At the PBEsol level, Mg₂Ni₃PdAl₂ (I4mm) shows an electronic DOS in a window of about ±0.4 eV centered on the Fermi energy of 0.464 states/eV per atom, a polycrystalline shear modulus in the Voigt-Reuss-Hill approximation of 48.15 GPa, a VRH-averaged elastic modulus E of 127.7 GPa, a highest Γ-point phonon frequency of the simulation cell of 354.6 cm⁻¹, an energy of mixing ΔE_mix (reference states: MgNi₂Al and MgPd₂Al, both in space group P4/mmm) of 10.95 meV atom⁻¹ and a VRH Poisson's ratio of 0.326.
According to PBEsol, Y2SiS (R-3m) has an electronic DOS in a window of about ±0.2 eV centered on the Fermi energy of 0.323 states/eV per atom, an average Fermi velocity of 4.220 10⁵ m/s, a polycrystalline shear modulus in the Voigt-Reuss-Hill approximation of 41.47 GPa, a VRH-averaged elastic modulus E of 106.0 GPa, a single-crystal elastic constant C11 of 119.8 GPa and a single-crystal elastic constant C12 of 55.29 GPa.
According to PBEsol, ScBiO₃ (Cc) (+3% (100) biaxial strain, out-of-plane dimension fixed) (remark: without LO-TO splitting) has a top zone-centre optical mode of 614 cm⁻¹.
At the HISS level, AuSbF₆ (R3̄) shows a volume per atom of 20 A^3/atom.
At the r2SCAN level, Hf₃Au (Pm3̄n) shows a min. optical phonon freq. at Γ (imag. as negative) of 78.52 cm⁻¹.
At the r2SCAN level, La₃Tl₂Zn (P3̄m1) shows an electronic DOS in a window of about ±0.4 eV centered on the Fermi energy of 0.858 states/eV per atom and an energy of mixing ΔE_mix (reference states: LaTl and LaZn, both in space group Pm3̄m) of 14.08 meV atom⁻¹.
According to HISS+SOC, In₅P₄Sb (Imm2) ((100) biaxial strain, ε = -2.4%) has a volume per atom of 26 A^3/atom.
According to r2SCAN, NiPtPd₈Bi₂ (C2/m) has a volumetric mass density of 13.11 g/cm³, a mean distance to the closest neighbouring atom of 2.785 Å, a cell length a of 9.342 Å, a cell length b of 8.553 Å, a lattice parameter c of 4.913 Å and an angle β between the conventional lattice vectors a and c of 100.6 °.